Relaxed structures from a DFT study of interstitial H near the interface of orthorhombic Hf0.5Zr0.5O2(100) on amorphous Al2O3

They can include metastable forms and reference structures, such as a clean host or a free molecule. Learned potentials proposed many of the starting structures, and made any amorphous part.

A periodic cell (Al54HHf25O181Zr25, charge -1), relaxed in r2SCAN:
286
Lattice="11.3069 0 0 0.0483 11.343 0 0 0 24.4208" pbc="T T T"
O 6.144 1.574 0.089
O 2.139 5.916 0.104
O 3.587 8.189 0.078
O 7.565 8.684 0.102
O 4.47 10.759 0.097
O 1.344 3.383 0.199
O 6.979 3.93 0.211
O 10.082 10.061 0.378
O 8.876 2.148 0.452
O 10.874 6.353 0.549
O 1.785 10.967 0.532
O 4.34 4.24 0.596
Zr 4.111 6.185 0.831
Zr 6.385 11.098 0.961
Zr 8.864 4.222 1.117
Zr 1.894 1.631 1.155
Zr 11.062 8.258 1.187
Hf 3.227 9.673 1.448
Hf 5.503 2.986 1.524
Hf 1.018 5.028 1.494
Hf 7.481 7.187 1.484
Hf 9.85 0.584 1.562
O 3.754 1.698 1.878
O 1.49 8.553 2.05
O 8.15 10.903 1.96
O 10.596 3.913 2.073
O 5.891 6.113 2.193
O 9.405 7.924 2.393
O 0.395 1.101 2.51
O 5.069 10.185 2.473
O 7.336 3.382 2.642
O 2.767 5.614 2.588
O 6.063 1.168 2.73
O 8.377 5.671 2.689
O 1.601 3.358 2.811
O 3.813 8.02 2.758
O 10.537 10.267 2.866
O 0.321 6.37 3.085
O 7.048 8.477 3.076
O 9.365 1.692 3.233
O 2.616 10.866 3.154
O 4.897 3.852 3.345
Zr 4.31 0.607 3.728
Zr 8.768 9.635 3.688
Zr 11.113 2.84 3.809
Zr 6.571 5.101 3.835
Zr 2.117 7.388 3.762
Hf 7.531 1.837 4.105
Hf 3.053 4.078 4.123
Hf 9.845 6.358 4.067
Hf 5.277 8.624 4.077
Hf 0.787 10.851 4.103
O 3.132 1.984 4.644
O 9.957 4.317 4.644
O 0.908 8.817 4.644
O 7.69 11.083 4.632
O 5.397 6.571 4.689
O 9.19 8.08 5.083
O 4.667 10.36 5.142
O 0.129 1.24 5.153
O 6.914 3.532 5.244
O 2.373 5.809 5.165
O 8.067 5.828 5.346
O 5.784 1.286 5.39
O 1.275 3.53 5.421
O 3.533 8.1 5.395
O 10.343 10.344 5.448
O 8.834 2.008 5.845
O 11.081 6.527 5.817
O 6.603 8.82 5.801
O 4.282 4.258 5.899
O 2.06 11.047 5.86
Zr 1.943 1.767 6.411
Zr 8.728 4.081 6.414
Zr 4.21 6.339 6.417
Zr 10.999 8.604 6.397
Zr 6.493 10.878 6.389
Hf 9.973 0.59 6.733
Hf 0.954 5.128 6.732
Hf 7.751 7.408 6.706
Hf 3.251 9.673 6.747
Hf 5.485 2.862 6.762
O 3.776 1.684 7.311
O 10.567 3.957 7.305
O 6.076 6.228 7.252
O 1.528 8.548 7.299
O 8.305 10.796 7.315
O 2.722 5.64 7.747
O 0.446 1.09 7.762
O 7.264 3.392 7.806
O 9.509 7.936 7.767
O 5.045 10.179 7.818
O 6.143 1.138 8.05
O 8.447 5.659 7.985
O 3.898 7.936 8.015
O 10.645 10.182 8.045
O 1.603 3.373 8.065
O 9.395 1.735 8.505
O 4.896 3.959 8.518
O 0.366 6.276 8.461
O 7.155 8.488 8.459
O 2.68 10.78 8.518
Zr 6.619 5.152 9.028
Zr 2.118 7.376 9.022
Zr 4.383 0.568 9.055
Zr 11.097 2.849 9.062
Zr 8.836 9.703 9.087
Hf 0.816 10.817 9.308
Hf 7.595 1.855 9.431
Hf 3.085 4.008 9.372
Hf 9.876 6.389 9.354
Hf 5.379 8.576 9.412
O 5.363 6.53 9.838
O 3.188 1.963 9.942
O 0.93 8.805 9.925
O 10.049 4.359 9.995
O 7.711 11.172 9.976
O 0.185 1.183 10.342
O 2.428 5.725 10.269
O 6.985 3.582 10.402
O 9.305 8.108 10.426
O 4.744 10.325 10.529
O 8.055 5.889 10.555
O 10.302 10.432 10.641
O 5.734 1.343 10.723
O 1.303 3.474 10.734
O 3.521 8.062 10.679
O 6.793 8.894 11.01
O 8.886 2.026 11.181
O 4.349 4.236 11.24
O 11.118 6.603 11.193
O 2.113 10.912 11.205
Zr 1.895 1.553 11.55
Zr 8.634 4.173 11.671
Zr 4.109 6.278 11.657
Zr 11.069 8.759 11.66
Zr 6.527 10.867 11.715
Hf 0.819 5.061 11.901
Hf 7.89 7.428 11.974
Hf 3.404 9.546 12.126
Hf 10.029 0.626 12.175
Hf 5.365 2.755 12.208
O 5.917 6.845 12.357
O 10.464 4.127 12.67
O 2.354 5.958 12.747
O 8.458 10.694 12.709
O 3.447 1.988 12.77
O 1.516 8.552 12.807
O 0.409 1.646 12.958
O 7.111 3.414 12.997
O 8.335 5.728 13.118
O 9.687 8.096 13.144
O 11.127 10.372 13.121
O 6.132 0.939 13.218
O 5.215 9.815 13.2
O 3.831 7.726 13.45
O 7.394 8.289 13.832
O 9.446 1.982 13.922
O 1.387 3.898 13.903
Al 5.641 7.82 13.909
O 2.882 10.474 13.904
Al 10.99 2.989 13.963
O 4.431 3.831 14.144
Al 2.124 7.187 14.071
Al 8.69 9.529 14.086
Al 2.914 2.927 14.186
Al 1.213 9.944 14.202
Al 7.945 2.749 14.378
O 0.327 6.393 14.497
Al 6.421 0.362 14.85
Al 7.704 5.754 14.768
O 5.952 6.104 14.817
Al 10.195 7.38 14.76
Al 4.227 9.987 15.018
Al 4.491 5.197 15.22
O 1.607 8.46 15.306
O 7.796 10.578 15.266
O 8.142 4.158 15.434
Al 1.003 4.981 15.414
O 2.781 5.848 15.351
O 10.058 9.082 15.403
O 7.018 1.842 15.506
O 5.279 8.556 15.504
O 2.342 2.146 15.555
O 10.845 3.877 15.607
O 0.786 11.018 15.632
O 8.919 6.646 15.742
O 5.028 0.023 15.806
Al 1.651 0.948 16.519
O 3.256 9.984 16.539
Al 11.032 10.003 16.587
Al 9.413 3.987 16.684
O 4.455 4.916 16.977
Al 6.121 8.19 17.017
Al 2.236 8.683 16.968
Al 8.224 10.337 16.965
Al 7.349 2.025 17.2
O 1.209 5.256 17.231
O 9.099 2.341 17.323
O 7.861 8.665 17.327
O 9.826 10.925 17.438
Al 2.951 5.699 17.525
O 6.643 6.5 17.456
Al 4.354 11.064 17.502
O 7.302 0.328 17.743
Al 8.574 6.929 17.683
O 0.467 1.416 17.767
O 3.123 7.424 17.781
O 0.742 9.23 17.815
O 2.803 0.695 17.851
O 6.458 3.262 17.891
Al 5.95 4.892 17.936
O 5.364 9.485 17.936
O 9.022 5.116 17.977
O 10.36 7.2 18.211
Al 10.114 1.194 18.283
Al 0.242 5.903 18.576
O 5.077 0.4 19.002
Al 1.666 1.149 19.178
O 3.142 5.402 19.344
Al 0.041 8.389 19.288
Al 6.901 0.175 19.457
O 1.22 7.061 19.466
Al 5.005 9.281 19.621
O 1.732 2.903 19.746
O 10.903 4.766 19.743
O 5.916 4.996 19.708
O 8.045 6.872 19.668
O 10.252 2.164 19.806
Al 3.044 7.311 19.799
O 3.226 9.283 19.808
O 8.834 0.235 19.945
Al 9.098 5.164 19.911
O 5.011 7.545 19.891
O 0.549 11.248 19.981
O 9.821 8.949 20.104
O 8.184 3.726 20.267
Al 3.093 3.942 20.309
Al 6.371 6.552 20.292
O 6.424 10.09 20.35
O 6.843 1.678 20.393
O 4.515 2.914 20.443
Al 0.141 3.254 20.428
O 2.786 0.608 20.512
Al 4.465 1.149 20.47
Al 6.353 3.45 20.54
Al 8.645 2.014 20.639
Al 2.062 10.3 20.745
Al 10.282 10.613 20.665
O 0.795 9.011 20.957
Al 8.931 7.736 21.159
O 9.392 6.003 21.506
O 2.906 7.341 21.726
O 5.019 0.35 21.983
O 2.509 4.316 21.974
O 6.689 6.449 22.006
O 7.796 8.846 22.032
O 0.246 2.754 22.128
Al 6.355 10.363 22.108
O 6.538 3.694 22.333
O 8.759 2.022 22.4
Al 0.353 8.059 22.375
O 2.784 10.152 22.412
O 10.291 10.616 22.419
O 0.557 6.313 22.48
O 5.313 8.951 22.543
Al 2.321 5.952 22.754
O 9.908 7.983 22.843
Al 3.6 8.599 22.794
Al 1.803 3.017 22.958
Al 3.655 0.172 23.124
Al 6.624 7.888 23.113
Al 10.117 5.959 23.23
H 4.048 5.938 23.266
O 2.728 1.616 23.425
Al 10.206 2.424 23.39
Al 6.777 5.22 23.351
Al 8.876 9.631 23.393
O 7.438 10.913 23.426
Al 7.353 2.459 23.505
O 10.002 4.168 23.74
O 0.808 8.912 23.819
Al 0.259 10.661 23.833
O 11.112 1.086 24.264
O 8.385 5.959 24.266
O 6.005 6.675 24.306

A periodic cell (Al54HHf25O181Zr25, charge +1), relaxed in r2SCAN:
286
Lattice="11.3069 0 0 0.0483 11.343 0 0 0 24.4208" pbc="T T T"
O 6.189 1.543 0.087
O 1.374 3.489 0.147
O 8.555 6.058 0.11
O 3.435 8.226 0.082
O 4.489 10.746 0.068
O 4.626 4.489 0.212
O 5.963 7.493 0.238
O 8.906 2.111 0.424
O 8.418 8.749 0.415
O 10.284 10.267 0.359
O 11.036 6.491 0.532
O 1.891 11.028 0.487
Zr 4.133 6.46 1.041
H 8.351 9.519 1.045
Zr 1.891 1.747 1.135
Zr 8.818 4.211 1.135
Zr 6.305 11.163 1.079
Zr 11.026 8.378 1.231
Hf 1.043 5.125 1.415
Hf 9.912 0.654 1.541
Hf 5.53 3.054 1.483
Hf 7.584 7.166 1.503
Hf 3.228 9.74 1.474
O 3.792 1.797 1.782
O 8.172 10.88 1.852
O 10.619 3.993 2.022
O 5.948 5.957 2.086
O 1.488 8.602 2.054
O 0.434 1.131 2.497
O 7.307 3.373 2.545
O 2.828 5.662 2.497
O 5.051 10.236 2.496
O 9.542 7.869 2.605
O 6.056 1.204 2.714
O 3.872 8.001 2.694
O 1.627 3.415 2.752
O 8.364 5.651 2.779
O 10.524 10.298 2.873
O 7.091 8.526 3.061
O 9.378 1.752 3.204
O 4.862 3.872 3.24
O 0.41 6.297 3.151
O 2.628 10.906 3.154
Zr 4.311 0.646 3.773
Zr 11.142 2.897 3.78
Zr 2.102 7.425 3.787
Zr 8.825 9.624 3.802
Zr 6.576 5.114 3.857
Hf 7.563 1.841 4.107
Hf 3.054 4.097 4.115
Hf 9.883 6.36 4.109
Hf 5.332 8.654 4.096
Hf 0.788 10.888 4.116
O 3.131 2.023 4.616
O 9.971 4.301 4.648
O 5.418 6.605 4.624
O 0.912 8.839 4.643
O 7.693 11.108 4.593
O 0.122 1.278 5.133
O 2.411 5.833 5.129
O 4.679 10.391 5.135
O 6.927 3.531 5.184
O 9.193 8.088 5.169
O 5.788 1.301 5.376
O 1.298 3.558 5.396
O 8.089 5.827 5.372
O 3.556 8.13 5.362
O 10.347 10.356 5.443
O 8.813 1.998 5.837
O 4.333 4.286 5.834
O 11.113 6.55 5.832
O 6.619 8.837 5.784
O 2.069 11.074 5.842
Zr 1.93 1.788 6.426
Zr 8.737 4.082 6.429
Zr 4.218 6.363 6.409
Zr 11.002 8.62 6.443
Zr 6.495 10.9 6.411
Hf 9.97 0.607 6.747
Hf 0.96 5.136 6.745
Hf 7.767 7.409 6.738
Hf 5.481 2.874 6.761
Hf 3.253 9.691 6.755
O 6.074 6.233 7.226
O 3.774 1.701 7.288
O 10.577 3.965 7.296
O 1.542 8.564 7.291
O 8.308 10.798 7.303
O 0.449 1.098 7.748
O 2.739 5.652 7.715
O 7.256 3.4 7.773
O 9.528 7.934 7.8
O 5.049 10.192 7.804
O 6.138 1.145 8.044
O 8.447 5.664 7.992
O 3.904 7.948 7.998
O 10.644 10.195 8.041
O 1.606 3.384 8.059
O 7.154 8.498 8.45
O 9.391 1.75 8.49
O 4.889 3.963 8.494
O 0.378 6.272 8.463
O 2.682 10.791 8.505
Zr 6.621 5.15 9.029
Zr 2.128 7.373 9.029
Zr 4.385 0.57 9.07
Zr 11.101 2.854 9.075
Zr 8.836 9.701 9.111
Hf 0.821 10.808 9.317
Hf 7.599 1.844 9.44
Hf 3.094 3.995 9.385
Hf 9.886 6.38 9.377
Hf 5.383 8.572 9.422
O 5.364 6.527 9.822
O 3.178 1.954 9.937
O 0.925 8.796 9.916
O 10.047 4.349 9.995
O 7.701 11.166 9.974
O 0.184 1.181 10.32
O 2.437 5.719 10.255
O 6.992 3.578 10.375
O 9.299 8.103 10.435
O 4.736 10.322 10.519
O 8.055 5.881 10.555
O 10.299 10.426 10.639
O 5.729 1.336 10.738
O 1.299 3.469 10.738
O 3.524 8.054 10.672
O 6.791 8.89 11.003
O 8.876 2.006 11.175
O 4.352 4.221 11.226
O 11.117 6.588 11.194
O 2.102 10.904 11.198
Zr 1.87 1.541 11.557
Zr 8.614 4.16 11.682
Zr 4.103 6.266 11.655
Zr 11.06 8.746 11.667
Zr 6.512 10.857 11.737
Hf 0.802 5.041 11.92
Hf 7.883 7.417 11.98
Hf 3.394 9.534 12.129
Hf 9.995 0.601 12.19
Hf 5.34 2.742 12.228
O 5.907 6.838 12.343
O 10.445 4.1 12.667
O 8.444 10.664 12.71
O 3.431 1.966 12.763
O 2.359 5.922 12.75
O 1.511 8.528 12.794
O 0.376 1.619 12.955
O 7.093 3.395 12.993
O 8.317 5.71 13.114
O 9.678 8.073 13.143
O 11.116 10.348 13.118
O 5.2 9.81 13.187
O 6.145 0.932 13.255
O 3.82 7.71 13.45
O 7.378 8.271 13.834
O 9.398 1.951 13.926
O 1.368 3.865 13.896
Al 5.631 7.781 13.914
O 2.869 10.444 13.912
Al 10.952 2.956 13.957
O 4.426 3.808 14.129
Al 2.114 7.155 14.065
Al 8.67 9.507 14.099
Al 2.903 2.913 14.177
Al 1.2 9.912 14.197
Al 7.881 2.699 14.394
O 0.317 6.353 14.475
Al 7.686 5.726 14.768
O 5.934 6.077 14.79
Al 10.185 7.348 14.758
Al 6.393 0.349 14.894
Al 4.213 9.942 15.025
Al 4.496 5.158 15.228
O 1.574 8.42 15.291
O 7.786 10.574 15.275
O 8.092 4.123 15.426
Al 0.974 4.939 15.41
O 2.776 5.806 15.374
O 10.032 9.056 15.4
O 2.37 2.118 15.546
O 5.274 8.523 15.506
O 6.932 1.85 15.575
O 10.819 3.832 15.587
O 0.778 10.983 15.628
O 8.915 6.6 15.733
O 5.059 11.303 15.842
Al 1.677 0.907 16.482
O 3.232 9.919 16.543
Al 9.383 3.94 16.643
Al 11.009 9.977 16.575
O 4.466 4.877 16.987
Al 6.122 8.134 17.017
Al 2.19 8.633 16.953
Al 8.205 10.3 16.973
O 1.175 5.208 17.225
Al 7.283 1.99 17.279
O 9.044 2.299 17.285
O 7.853 8.624 17.335
O 6.647 6.439 17.398
O 9.812 10.912 17.433
Al 2.927 5.662 17.476
Al 4.335 10.958 17.526
O 0.48 1.439 17.696
Al 8.546 6.842 17.683
O 7.263 0.267 17.781
O 2.806 0.65 17.838
O 3.066 7.386 17.786
O 0.7 9.181 17.801
Al 5.933 4.901 18.004
O 9.017 5.023 17.956
O 5.337 9.373 17.976
O 6.421 3.215 18.101
Al 10.135 1.199 18.177
O 10.336 7.136 18.18
Al 0.203 5.841 18.575
O 5.03 0.177 19.086
Al 1.643 1.144 19.122
Al 11.28 8.322 19.244
O 3.105 5.373 19.303
Al 6.912 0.011 19.506
O 1.166 7.009 19.496
O 8.036 6.682 19.606
O 10.193 2.08 19.75
O 1.661 2.887 19.716
Al 4.979 9.219 19.674
O 10.835 4.739 19.774
O 5.924 5.005 19.78
Al 3.021 7.26 19.766
Al 9.014 5.075 19.909
O 4.945 7.471 19.93
O 3.182 9.231 19.879
O 0.511 11.227 19.88
O 8.771 0.11 20.034
O 9.728 8.882 20.062
Al 3.04 3.912 20.234
O 6.801 1.554 20.326
O 4.431 2.847 20.265
Al 6.298 3.311 20.312
O 8.139 3.621 20.302
Al 4.403 1.097 20.439
Al 0.06 3.197 20.376
O 2.716 0.602 20.486
Al 6.31 6.539 20.542
O 6.432 9.97 20.479
Al 8.596 1.896 20.616
Al 10.283 10.551 20.611
Al 1.978 10.311 20.675
O 0.695 9.024 20.907
Al 8.822 7.602 21.054
O 9.242 5.906 21.579
O 7.197 7.777 21.687
O 2.825 7.267 21.793
O 2.481 4.354 21.928
O 4.889 0.354 22.009
O 0.206 2.776 22.091
O 6.237 3.235 22.2
Al 6.089 10.347 22.165
O 5.617 5.988 22.322
Al 0.149 8.132 22.321
O 8.766 1.952 22.383
O 2.543 10.252 22.438
O 10.385 10.715 22.381
O 0.328 6.373 22.465
O 5.01 8.948 22.464
Al 2.024 5.948 22.646
O 9.678 8.201 22.618
Al 3.289 8.654 22.801
Al 1.761 3.042 22.904
Al 6.043 7.587 22.95
Al 3.54 0.192 23.172
Al 5.778 4.534 23.265
Al 9.971 5.883 23.258
O 7.419 10.526 23.296
O 2.731 1.702 23.419
Al 7.364 2.386 23.418
Al 10.201 2.429 23.371
Al 9.093 9.763 23.402
O 9.991 4.158 23.767
O 0.738 8.907 23.759
Al 0.429 10.748 23.761
O 11.236 1.194 24.251
O 7.031 3.899 24.413
O 2.375 5.891 24.369

A periodic cell (Al54HHf25O181Zr25, charge -1), relaxed in r2SCAN:
286
Lattice="11.3069 0 0 0.0483 11.343 0 0 0 24.4208" pbc="T T T"
O 6.191 1.492 0.142
O 7.032 3.895 0.107
O 3.513 8.186 0.115
O 4.402 10.788 0.131
O 1.351 3.416 0.19
O 8.585 6.041 0.158
O 4.617 4.432 0.265
O 10.07 10.094 0.365
O 8.893 2.135 0.464
O 11.066 6.461 0.48
O 1.771 10.972 0.52
Zr 4.127 6.411 1.048
H 6.128 8.985 1.057
Zr 6.295 11.003 1.115
Zr 1.865 1.651 1.161
Zr 8.798 4.276 1.158
Zr 11.066 8.309 1.24
Hf 1.031 5.085 1.409
Hf 7.435 7.369 1.386
Hf 5.515 2.986 1.476
Hf 3.21 9.725 1.487
Hf 9.822 0.615 1.552
O 3.745 1.803 1.835
O 8.136 10.881 1.952
O 10.603 4.05 2.077
O 1.509 8.611 2.078
O 5.873 6.225 2.237
O 9.374 7.979 2.368
O 0.358 1.156 2.505
O 2.743 5.659 2.53
O 7.275 3.415 2.602
O 4.967 10.273 2.608
O 6.024 1.206 2.766
O 1.589 3.409 2.789
O 8.308 5.732 2.762
O 3.824 8.013 2.75
O 10.544 10.288 2.863
O 0.307 6.456 3.069
O 2.57 10.972 3.134
O 9.335 1.752 3.217
O 4.84 3.948 3.219
O 7.087 8.517 3.223
Zr 8.772 9.666 3.729
Zr 4.288 0.654 3.786
Zr 11.101 2.905 3.781
Zr 6.564 5.165 3.826
Zr 2.077 7.438 3.794
Hf 9.809 6.386 4.045
Hf 7.516 1.87 4.114
Hf 3.037 4.106 4.11
Hf 5.293 8.652 4.122
Hf 0.757 10.912 4.111
O 3.109 2.049 4.645
O 9.938 4.35 4.647
O 7.674 11.129 4.644
O 5.388 6.612 4.717
O 0.91 8.874 4.657
O 0.101 1.291 5.148
O 2.372 5.835 5.136
O 9.196 8.101 5.097
O 6.89 3.566 5.216
O 4.648 10.4 5.187
O 5.759 1.321 5.402
O 1.252 3.569 5.408
O 8.054 5.856 5.375
O 3.513 8.134 5.401
O 10.323 10.375 5.446
O 8.803 2.033 5.849
O 11.092 6.563 5.805
O 4.284 4.286 5.864
O 6.576 8.855 5.855
O 2.056 11.094 5.856
Zr 1.917 1.808 6.421
Zr 8.711 4.109 6.418
Zr 4.199 6.367 6.424
Zr 10.985 8.628 6.406
Zr 6.479 10.915 6.415
Hf 9.951 0.621 6.736
Hf 0.929 5.156 6.726
Hf 7.739 7.429 6.722
Hf 5.466 2.896 6.764
Hf 3.236 9.708 6.762
O 3.76 1.713 7.311
O 10.553 3.982 7.303
O 6.061 6.249 7.263
O 1.515 8.579 7.305
O 8.294 10.816 7.325
O 2.703 5.659 7.729
O 0.429 1.109 7.754
O 7.246 3.414 7.797
O 9.503 7.951 7.774
O 5.036 10.198 7.841
O 8.435 5.678 7.993
O 3.886 7.956 8.018
O 10.632 10.201 8.041
O 6.13 1.159 8.053
O 1.589 3.389 8.06
O 9.381 1.757 8.5
O 4.878 3.986 8.509
O 0.355 6.294 8.46
O 7.152 8.498 8.479
O 2.669 10.806 8.521
Zr 6.613 5.165 9.033
Zr 2.11 7.386 9.024
Zr 4.378 0.583 9.067
Zr 11.087 2.862 9.065
Zr 8.83 9.711 9.097
Hf 0.803 10.82 9.307
Hf 7.588 1.861 9.439
Hf 3.073 4.014 9.372
Hf 9.869 6.396 9.361
Hf 5.371 8.588 9.422
O 5.352 6.539 9.836
O 3.18 1.976 9.939
O 0.923 8.811 9.924
O 10.037 4.366 9.991
O 7.703 11.178 9.981
O 0.181 1.188 10.328
O 2.424 5.731 10.261
O 6.979 3.587 10.395
O 9.301 8.113 10.433
O 4.736 10.334 10.539
O 8.048 5.893 10.554
O 10.299 10.432 10.639
O 5.726 1.346 10.729
O 1.292 3.479 10.729
O 3.516 8.068 10.683
O 6.784 8.895 11.018
O 8.88 2.019 11.175
O 4.344 4.234 11.237
O 11.116 6.601 11.193
O 2.107 10.913 11.208
Zr 1.887 1.551 11.543
Zr 8.626 4.173 11.673
Zr 4.111 6.28 11.652
Zr 11.068 8.755 11.666
Zr 6.522 10.865 11.726
Hf 0.818 5.059 11.907
Hf 7.89 7.427 11.979
Hf 3.404 9.549 12.137
Hf 10.013 0.611 12.179
Hf 5.357 2.755 12.215
O 5.918 6.838 12.348
O 10.462 4.108 12.657
O 2.366 5.949 12.74
O 8.458 10.669 12.713
O 3.45 1.956 12.759
O 1.519 8.539 12.804
O 0.405 1.615 12.949
O 7.11 3.402 12.989
O 8.331 5.717 13.108
O 9.695 8.076 13.146
O 11.126 10.357 13.121
O 6.155 0.933 13.229
O 5.215 9.82 13.21
O 3.838 7.72 13.458
O 7.396 8.274 13.831
O 9.439 1.949 13.899
Al 10.992 2.958 13.933
O 1.404 3.869 13.859
Al 5.652 7.772 13.923
O 2.883 10.449 13.921
O 4.445 3.793 14.133
Al 2.134 7.162 14.069
Al 8.7 9.504 14.097
Al 2.922 2.9 14.172
Al 1.212 9.919 14.204
Al 7.929 2.701 14.363
O 0.342 6.351 14.475
Al 7.715 5.716 14.771
O 5.958 6.059 14.781
Al 10.219 7.351 14.758
Al 6.428 0.326 14.859
Al 4.247 9.942 15.018
Al 4.511 5.152 15.223
O 2.794 5.802 15.342
O 1.602 8.425 15.3
O 7.814 10.551 15.28
O 8.171 4.114 15.398
Al 1.021 4.933 15.395
O 10.079 9.055 15.399
O 7.01 1.811 15.514
O 5.309 8.515 15.514
O 2.351 2.14 15.551
O 10.882 3.806 15.563
O 0.796 10.991 15.634
O 8.943 6.607 15.718
O 5.088 11.321 15.815
Al 1.666 0.929 16.502
O 3.287 9.915 16.541
Al 9.455 3.899 16.624
Al 11.05 9.966 16.592
O 4.476 4.886 16.977
Al 6.166 8.134 17.025
Al 2.247 8.632 16.956
Al 8.238 10.291 16.985
Al 7.347 1.98 17.212
O 1.212 5.187 17.215
O 9.108 2.268 17.265
O 7.896 8.614 17.337
O 6.703 6.428 17.367
Al 2.951 5.645 17.503
O 9.846 10.887 17.451
Al 4.367 10.998 17.51
O 0.484 1.418 17.742
Al 8.622 6.826 17.664
O 7.313 0.28 17.764
O 2.805 0.639 17.833
O 3.117 7.369 17.768
O 0.778 9.207 17.81
O 6.49 3.248 17.885
O 9.192 5.012 17.922
Al 5.972 4.882 17.961
O 5.403 9.423 17.964
O 10.414 7.174 18.133
Al 10.137 1.173 18.234
Al 0.211 5.828 18.551
O 5.072 0.336 18.999
Al 1.668 1.103 19.157
Al 0.065 8.331 19.243
O 3.138 5.347 19.317
Al 6.892 0.101 19.48
O 8.165 6.63 19.529
O 1.223 6.984 19.465
Al 5.037 9.181 19.649
O 5.978 4.99 19.712
O 10.207 2.099 19.783
O 1.695 2.847 19.756
O 10.903 4.735 19.799
Al 3.085 7.232 19.768
O 5.011 7.445 19.85
Al 9.081 5.052 19.916
O 3.25 9.202 19.851
O 0.547 11.208 19.935
O 8.784 0.153 20.004
O 9.821 8.908 20.018
O 4.464 2.874 20.346
O 8.15 3.64 20.311
Al 3.057 3.899 20.272
O 6.794 1.616 20.374
Al 0.096 3.186 20.419
O 6.372 10.079 20.448
O 2.78 0.555 20.491
Al 4.46 1.116 20.45
Al 6.303 3.401 20.522
Al 6.417 6.552 20.468
Al 10.283 10.571 20.623
Al 8.599 1.927 20.651
Al 2.064 10.255 20.718
O 0.806 8.968 20.916
Al 8.939 7.595 20.986
O 7.308 7.938 21.425
O 9.283 5.893 21.57
O 2.977 7.205 21.803
O 4.919 0.372 22.031
O 2.48 4.319 21.952
O 0.203 2.751 22.132
O 6.018 6.006 22.125
Al 6.156 10.385 22.173
O 6.25 3.36 22.338
Al 0.227 8.127 22.337
O 8.743 1.998 22.412
O 0.399 6.368 22.438
O 2.729 10.114 22.422
O 10.357 10.659 22.382
Al 2.075 5.933 22.645
O 9.774 8.146 22.565
O 5.264 8.902 22.602
Al 3.553 8.567 22.814
Al 1.759 3.014 22.942
Al 6.519 7.611 22.972
Al 3.555 0.158 23.152
O 7.484 10.73 23.245
Al 9.995 5.906 23.27
O 2.67 1.622 23.425
Al 10.168 2.433 23.418
Al 5.924 4.813 23.42
Al 8.944 9.633 23.385
Al 7.326 2.384 23.484
O 10.018 4.172 23.796
O 0.72 8.909 23.805
Al 0.258 10.691 23.818
O 7.806 8.383 24.069
O 11.126 1.11 24.276
O 2.367 5.84 24.373
O 5.886 6.689 24.361
